At the ωB97M-V/SMD//B3LYP-D4 with no outer waters level, [Zr(H₂PO₄)₂(H₂O)₆]2+ (solvent: water) (square antiprismatic, singlet, ligand bound by 2 phosphoryl O, protonated at phosphoryl O ×4; ligand, in any protonation state: phosphate) shows an intrinsic atomic orbital partial charge on zirconium of 1.83 e, a mean IAO partial charge per coordinated H₂PO₄ of -0.51 e, a mean IAO fragment charge per aquo ligand of 0.20 e and an intrinsic atomic orbital (IAO) charge of the most positive hydrogen of 0.450 e.